Simulation summary

Cd2STe [Cm], +1% biaxial strain in the (010) plane by r2SCAN -> longest center-to-vertex distance in the Cd coordination polyhedron 2.861 Å, perpendicular strain ε<sub>⊥</sub> along the (010) normal -0.925 %
CdMnTe<sub>2</sub> [Cm], (001)-plane biaxial strain: +0.75% by PBEsol -> longest center-to-vertex distance in the Cd coordination polyhedron 2.816 Å, perpendicular strain ε<sub>⊥</sub> along the (001) normal -0.717 %
PbCd<sub>3</sub>Se<sub>4</sub> [Cm], (100)-plane biaxial strain: +1.2% by LDA -> longest center-to-vertex distance in the Cd coordination polyhedron 2.802 Å, perpendicular strain ε<sub>⊥</sub> along the (100) normal -0.979 %
CdSnO<sub>3</sub> [Pnma], ε_[010] = +1.5%, uniaxial by r2SCAN -> longest center-to-vertex distance in the Cd coordination polyhedron 2.863 Å, average transverse strain -0.395 %
Cd<sub>2</sub>AsCl [P3m1], +2% biaxial strain in (0001), no Poisson relaxation by PBE (remark: doubtful) -> longest center-to-vertex distance in the Cd coordination polyhedron 2.868 Å
Cd<sub>2</sub>SnZnO<sub>4</sub> [Pmm2], ε_[001] = -1%, uniaxial by PBE+D3(BJ) -> longest center-to-vertex distance in the Cd coordination polyhedron 2.234 Å
ordered CdS<sub>0.25</sub>Se<sub>0.25</sub>Te<sub>0.5</sub> [Pm], (001)-plane biaxial strain: +1.2% by PBEsol -> longest center-to-vertex distance in the Cd coordination polyhedron 2.835 Å, perpendicular strain ε<sub>⊥</sub> along the (001) normal -1.317 %
CdMnSe<sub>2</sub> [Cm], ε_[001] = +2.25%, uniaxial by PBEsol -> longest center-to-vertex distance in the Cd coordination polyhedron 2.647 Å, average transverse strain -0.831 %
Zn<sub>2</sub>Cd<sub>4</sub>SeTe<sub>5</sub> [Pmm2], (010)-plane biaxial strain: +1.6% by r2SCAN -> longest center-to-vertex distance in the Cd coordination polyhedron 2.845 Å, perpendicular strain ε<sub>⊥</sub> along the (010) normal -1.305 %
ordered Cd<sub>0.5</sub>Hg<sub>0.5</sub>S [Cm], ε_[100] = -1%, uniaxial by r2SCAN -> longest center-to-vertex distance in the Cd coordination polyhedron 2.551 Å, average transverse strain 0.374 %
Ni<sub>4</sub>Cd<sub>3</sub>Si<sub>3</sub> [Pm], (100)-plane biaxial strain: +0.8% by PBEsol -> longest center-to-vertex distance in the Cd coordination polyhedron 3.145 Å, perpendicular strain ε<sub>⊥</sub> along the (100) normal -0.943 %
CdHgPBr [Pmm2], at a pressure of 2 GPa by PBEsol -> longest center-to-vertex distance in the Cd coordination polyhedron 2.746 Å, (V − V<sub>0</sub>)/V<sub>0</sub> -4.947 %
CdHg<sub>2</sub>Zn<sub>3</sub>O<sub>6</sub> [Cm], (100)-plane biaxial strain: +1.5% by PBEsol -> longest center-to-vertex distance in the Cd coordination polyhedron 2.219 Å, perpendicular strain ε<sub>⊥</sub> along the (100) normal -1.659 %
Cd3ZnS4 [Pm], +1% biaxial strain in the (001) plane by PBEsol -> longest center-to-vertex distance in the Cd coordination polyhedron 2.558 Å, perpendicular strain ε<sub>⊥</sub> along the (001) normal -0.845 %
ordered Cd<sub>0.8</sub>Zn<sub>0.2</sub>Te [Imm2], (001)-plane biaxial strain: -1.5% by PBE -> longest center-to-vertex distance in the Cd coordination polyhedron 2.860 Å, perpendicular strain ε<sub>⊥</sub> along the (001) normal 1.842 %
CdHg<sub>5</sub>Te<sub>6</sub> [C2], (001)-plane biaxial strain: +1% by PBE -> longest center-to-vertex distance in the Cd coordination polyhedron 3.000 Å, perpendicular strain ε<sub>⊥</sub> along the (001) normal -0.439 %